Simulation summary

Task: estimate the optPBE-vdW result for substitutional Cu on the Mn site in tetragonal Ag2MnI4 (space group P-42m) (1 in 4) (remark: doubtful).
Answer: M_tot per cell 14 μ_B

Task: estimate the r²SCAN+rVV10 result for a neutral Pb-on-I antisite defect (next to 1 Mn and 2 Pb) in monoclinic PbMn2I6 (space group C2/m) (36-atom cell).
Answer: M_tot per cell 39 μ_B and largest on-site spin moment 4.645 μ_B

Task: estimate the r²SCAN+rVV10 result for As substituting for S (site 1 of 5) in Sn3Pt2S10 (space group C2/m) (1 in 30).
Answer: M_tot per cell 1 μ_B and largest on-site spin moment 0.328 μ_B

Task: estimate the PBEsol result for a neutral Cu vacancy in monoclinic Li5CuO4 (space group C2/m) (40-atom cell).
Answer: M_tot per cell 3 μ_B and largest on-site spin moment 0.545 μ_B

Q: What does r²SCAN+rVV10 give for a neutral Ni-on-Co antisite in Co3NiO8 (space group R-3m) (24-atom cell)?
A: The M_tot per cell is 5 μ_B.

Task: estimate the LDA result for substitutional Mo on the Sb site in rhombohedral SnSb2Te4 (space group R-3m) (1 in 8).
Answer: M_tot per cell 2.999 μ_B and largest on-site spin moment 1.928 μ_B

Task: estimate the LAK result for a neutral Cr-on-Mg antisite defect in orthorhombic MgScCrS4 (space group Imma) (28-atom cell).
Answer: M_tot per cell 16 μ_B and largest on-site spin moment 3.559 μ_B

Q: What does LDA+U give for a neutral Ba vacancy in Ba2CrNbO6 (space group Fm-3m) (40-atom cell) (remark: not the ground state)?
A: The M_tot per cell is 10 μ_B and the largest on-site spin moment is 2.513 μ_B.

Task: estimate the BEEF-vdW result for a neutral Co-on-Ir antisite defect in rhombohedral Ti4Ir2Co (space group R-3m) (28-atom cell) (remark: doubtful).
Answer: M_tot per cell 3.286 μ_B

Q: What does PBEsol+U give for Co substituting for Fe in KFeO2 (space group I-42d) (1 in 8)?
A: The M_tot per cell is 1.001 μ_B and the largest on-site spin moment is 4.058 μ_B.

Task: estimate the r²SCAN+rVV10 result for substitutional Pb on the In site (site 4 of 4) in triclinic In2SiO5 (space group P-1) (1 in 8).
Answer: M_tot per cell 0.926 μ_B and largest on-site spin moment 0.184 μ_B

Q: What does r²SCAN+D3(BJ) give for C substituting for Se (site 2 of 3) in Cu2CdSiSe4 (space group Pmn21) (1 in 16) (remark: doubtful)?
A: The M_tot per cell is 0.060 μ_B.